Calculated properties

When interstitial hydrogen near the interface between HfSiO$_{4}$ and Si(001) (0.1 Å into the Si from interface 2, the lower (001) face of Si against HfSiO4, bonded to 1 O at charge +1, bonded to 1 Si at charge -1) is calculated with DFT-HSE06 (remark: one site in one model; a metastable level; its rebonding leaves an atom further out short of a bond; this method missed its lab check), the ε(0/-1) − E$_{VBM}$, a-HfSiO$_{4}$ is 3.84 eV and the separation between the amorphous HfSiO$_{4}$ conduction-band edge and the 0/-1 trap level, E$_{C}$ − E$_{t}$ is 2.06 eV.